First-principles data

Compound; System; Method; Remark; Initial-state part of the Cl 2p3/2 shift (relative to Cl bonded to Ta in gaseous TaCl5, a mean over 5 such atoms, after adding the adsorbate-free surface's work function) [eV]
bare Ir(111) surface; Cl atom (bonded to Ta) of intact adsorbed TaCl5, coverage 0.98 per nm²; r²SCAN ΔSCF on r²SCAN+rVV10 geometries; not checked against measurements; -0.54